First-principles data

formula; system; theory; remark; result
a-In-Ga-O (cation ratio In:Ga = 3:1); "O atom (bonded to 2 In and 1 Ga; 2.89 Å from the defect) at an O vacancy (charge 0; the missing O was bonded to 1 In and 2 Ga; nearest metals Ga at 1.5 Å, In at 1.9 Å, Ga at 2.4 Å, Ga at 2.7 Å and Ga at 3.5 Å)"; LAK on r2SCAN geometries; "such values missed their lab check; a learned potential made the glass"; ¹⁷O QCC (C_Q) 3.47 MHz
amorphous InGaZnO4; "O atom (bonded to 1 In, 1 Ga and 1 Zn; 2.77 Å from the defect) at an O vacancy (charge +2; the missing O was bonded to 2 In and 1 Ga; nearest metals Ga at 2.4 Å, In at 2.5 Å, In at 2.5 Å, Ga at 3.0 Å and Zn at 3.1 Å)"; r²SCAN; "such values missed their lab check; a learned potential made the glass"; "¹⁷O QCC (C_Q) -3.90 MHz; asymmetry parameter η of the electric field gradient tensor 0.85"
amorphous multicomponent oxide with In, Ga and Zn cations in a mole ratio of 5:1:3; O atom (bonded to 3 In and 1 Zn at 1.94 to 2.23 Å), defect-free, quenched sample 4; r²SCAN; "such values missed their lab check; a learned potential made the glass"; "¹⁷O QCC (C_Q) -2.09 MHz; asymmetry parameter η of the electric field gradient tensor 0.82"
a-In-Ga-O (cation ratio In:Ga = 1:1); "O atom (bonded to 1 In and 2 Ga; to 2 In and 2 Ga without the defect; 2.98 Å from the defect) at interstitial H (charge -1; as H on metal; nearest metals In at 1.9 Å, In at 2.3 Å, In at 2.7 Å, In at 3.2 Å and Ga at 3.4 Å)"; r²SCAN; "such values missed their lab check; a learned potential made the glass; usually not the lowest form at this charge"; "¹⁷O QCC (C_Q) 4.00 MHz; asymmetry parameter η of the electric field gradient tensor 0.59"
amorphous multicomponent oxide with In, Ga and Zn cations in a mole ratio of 3:1:1; O atom (bonded to 2 In and 1 Ga at 1.84 to 2.14 Å), defect-free, quenched sample 1; r²SCAN; "such values missed their lab check; a learned potential made the glass"; "¹⁷O QCC (C_Q) 4.81 MHz; asymmetry parameter η of the electric field gradient tensor 0.42"
amorphous multicomponent oxide with In, Ga and Zn cations in a mole ratio of 3:1:2; "O atom (neighbours Zn at 2.03 Å (which has 4 O), In at 2.12 Å (6 O), In at 2.14 Å (5 O), Zn at 2.23 Å (4 O); 3.64 Å from the defect) at an O vacancy holding two H (charge 0; as two H on metals; the missing O was bonded to 2 In, 1 Ga and 1 Zn; nearest metals In at 2.1 Å, In at 2.1 Å, Ga at 2.3 Å, Zn at 2.8 Å and Ga at 3.3 Å)"; LAK on r2SCAN geometries; "such values missed their lab check; a learned potential made the glass; includes a lasting rearrangement of the glass"; "¹⁷O QCC (C_Q) 2.36 MHz; asymmetry parameter η of the electric field gradient tensor 0.55"
a-In-Ga-O (cation ratio In:Ga = 2:1); "O atom (of a hydroxyl; neighbours In at 2.17 Å (which has 6 O), In at 2.19 Å (6 O), In at 2.24 Å (6 O); H at 1.013 Å; 1.01 Å from the defect) at interstitial H (charge +1; as a hydroxyl; nearest metals In at 2.4 Å, In at 2.6 Å, In at 2.7 Å, In at 2.7 Å and Ga at 2.9 Å)"; HSE06 on r2SCAN geometries; "such values missed their lab check; a learned potential made the glass; the sign means little, as η is near 1"; "¹⁷O QCC (C_Q) -3.35 MHz; asymmetry parameter η of the electric field gradient tensor 0.90"
amorphous multicomponent oxide with In, Ga and Zn cations in a mole ratio of 1:2:1; "O atom (bonded to 2 In and 1 Zn; 3.66 Å from the defect) at interstitial H (charge -1; as H on metal; nearest metals Zn at 1.6 Å, In at 2.2 Å, Ga at 2.2 Å, Ga at 3.3 Å and Zn at 3.6 Å)"; r²SCAN; "such values missed their lab check; a learned potential made the glass; usually not the lowest form at this charge; includes a lasting rearrangement of the glass"; "¹⁷O QCC (C_Q) 5.56 MHz; asymmetry parameter η of the electric field gradient tensor 0.39"
amorphous In-Ga-Zn oxide (In:Ga:Zn = 2:1:1); "O atom (bonded to 3 In and 1 Zn; 3.52 Å from the defect) at interstitial H (charge +1; as a hydroxyl; nearest metals Ga at 2.5 Å, In at 2.6 Å, In at 2.6 Å, Zn at 2.8 Å and In at 2.9 Å)"; HSE06 on r2SCAN geometries; "such values missed their lab check; a learned potential made the glass"; ¹⁷O QCC (C_Q) 3.24 MHz
amorphous multicomponent oxide with In, Ga and Zn cations in a mole ratio of 5:1:6; "O atom (bonded to 2 In and 1 Zn; 2.56 Å from the defect) at interstitial H (charge -1; as H on metal; nearest metals In at 2.1 Å, In at 2.2 Å, In at 2.2 Å, In at 2.9 Å and Zn at 2.9 Å)"; r²SCAN; "such values missed their lab check; a learned potential made the glass; usually not the lowest form at this charge"; "¹⁷O QCC (C_Q) 5.26 MHz; asymmetry parameter η of the electric field gradient tensor 0.45"
amorphous multicomponent oxide with In, Ga and Zn cations in a mole ratio of 2:1:3; O atom (bonded to 2 In, 1 Ga and 1 Zn at 1.97 to 2.28 Å), defect-free, quenched sample 1; r2SCAN with semicore states; "such values missed their lab check; a learned potential made the glass"; ¹⁷O QCC (C_Q) -2.67 MHz
amorphous Ga-Zn oxide (Ga:Zn = 2:1); O atom (bonded to 2 Ga and 2 Zn at 1.85 to 2.16 Å), defect-free, quenched sample 1; LAK on r2SCAN geometries; "such values missed their lab check; a learned potential made the glass"; ¹⁷O QCC (C_Q) -3.41 MHz
amorphous multicomponent oxide with In, Ga and Zn cations in a mole ratio of 1:3:2; "O atom (bonded to 2 In and 1 Ga; 2.96 Å from the defect) at interstitial H (charge -1; as a hydroxyl; nearest metals Ga at 2.4 Å, Ga at 2.5 Å, Ga at 2.5 Å, Ga at 2.7 Å and In at 3.3 Å)"; HSE06 on r2SCAN geometries; "such values missed their lab check; a learned potential made the glass; it may ionize in a larger cell; metals trap two of the electrons, and in HSE06 such forms are almost never as stable as charge +1"; ¹⁷O QCC (C_Q) 5.20 MHz
amorphous multicomponent oxide with In, Ga and Zn cations in a mole ratio of 4:2:3; O atom (bonded to 4 In at 2.09 to 2.22 Å), defect-free, quenched sample 5; r²SCAN; "such values missed their lab check; a learned potential made the glass"; "¹⁷O QCC (C_Q) 2.54 MHz; asymmetry parameter η of the electric field gradient tensor 0.55"
amorphous Ga2O3; "O atom (bonded to 3 Ga; 3.07 Å from the defect) at an O vacancy (charge +2; the missing O was bonded to 3 Ga; nearest metals Ga at 2.2 Å, Ga at 2.3 Å, Ga at 2.7 Å, Ga at 3.3 Å and Ga at 3.8 Å)"; HSE06 on r2SCAN geometries; "such values missed their lab check; a learned potential made the glass"; ¹⁷O QCC (C_Q) 6.35 MHz
amorphous multicomponent oxide with In, Ga and Zn cations in a mole ratio of 1:1:2; "O atom (bonded to 1 In, 2 Ga and 1 Zn; to 1 In and 2 Ga without the defect; 3.40 Å from the defect) at an O vacancy holding one H (charge -1; as H on metal; the missing O was bonded to 1 In, 1 Ga and 2 Zn; nearest metals Zn at 2.1 Å, In at 2.3 Å, Zn at 2.3 Å, Ga at 2.5 Å and Ga at 3.4 Å)"; LAK on r2SCAN geometries; "such values missed their lab check; a learned potential made the glass; metals trap two of the electrons, and in HSE06 such forms are almost never as stable as charge +1; includes a lasting rearrangement of the glass"; ¹⁷O QCC (C_Q) 1.77 MHz
amorphous In-Ga-Zn oxide (In:Ga:Zn = 4:1:1); "O atom (bonded to 2 In and 1 Ga; to 2 In, 1 Ga and 1 Zn without the defect; 2.81 Å from the defect) at an O vacancy holding two H (charge +2; as one H on metal and a hydroxyl; the missing O was bonded to 2 In, 1 Ga and 1 Zn; nearest metals In at 1.6 Å, Ga at 2.4 Å, In at 2.5 Å, Zn at 2.8 Å and In at 3.7 Å)"; HSE06 on r2SCAN geometries; "such values missed their lab check; a learned potential made the glass"; ¹⁷O QCC (C_Q) 5.13 MHz
amorphous multicomponent oxide with In, Ga and Zn cations in a mole ratio of 2:1:2; O atom (bonded to 2 In and 2 Zn at 1.94 to 2.33 Å), defect-free, quenched sample 4; HSE06 on r2SCAN geometries; "such values missed their lab check; a learned potential made the glass"; ¹⁷O QCC (C_Q) 3.47 MHz